Simulation summary

[rev-vdW-DF2] Ga2SeS in No. 160: frequency of the lowest Γ-point optical mode (negative values denote imaginary frequencies) = 62.02 cm⁻¹
[PBEsol] In2WO6 in No. 121: frequency of the lowest Γ-point optical mode (negative values denote imaginary frequencies) = 71.18 cm⁻¹, relative permittivity εr (electronic contribution, averaged over directions) = 4.505, n∞ (orientational average) = 2.122, optical birefringence (extraordinary minus ordinary) = -0.045
[PBEsol] Li2MnGeSe4 in No. 121: frequency of the lowest Γ-point optical mode (negative values denote imaginary frequencies) = 59.11 cm⁻¹
[PBEsol] YCo2Al2 in No. 139: frequency of the lowest Γ-point optical mode (negative values denote imaginary frequencies) = 143.4 cm⁻¹
[PET-OMat-S (machine-learned potential)] Zr2PtPd3Si4 in No. 115: frequency of the lowest Γ-point optical mode (negative values denote imaginary frequencies) = 57.24 cm⁻¹
[LDA] NiAl2 in No. 225: frequency of the lowest Γ-point optical mode (negative values denote imaginary frequencies) = 282.5 cm⁻¹
[PET-MAD-S 1.6 (machine-learned potential)] In7As3Sb4 in No. 146: frequency of the lowest Γ-point optical mode (negative values denote imaginary frequencies) = 47.72 cm⁻¹
[PET-OMat-S (machine-learned potential)] MgZnPbTiO6 in No. 146: frequency of the lowest Γ-point optical mode (negative values denote imaginary frequencies) = 90.93 cm⁻¹
[PBEsol] V3Cu in No. 65: frequency of the lowest Γ-point optical mode (negative values denote imaginary frequencies) = 94.92 cm⁻¹
[optB86b-vdW] CO2 in No. 60, at a pressure of 8 GPa: frequency of the lowest Γ-point optical mode (negative values denote imaginary frequencies) = -40.25 cm⁻¹
[MACE-MPA-0 (machine-learned potential)] CaCo2AsP in No. 107 (remark: doubtful: it relaxed to a cell whose proportions differ from the given one's by over 8%): frequency of the lowest Γ-point optical mode (negative values denote imaginary frequencies) = 136.4 cm⁻¹
[PBEsol] Ni4Ag5Cu in No. 123: frequency of the lowest Γ-point optical mode (negative values denote imaginary frequencies) = 49.63 cm⁻¹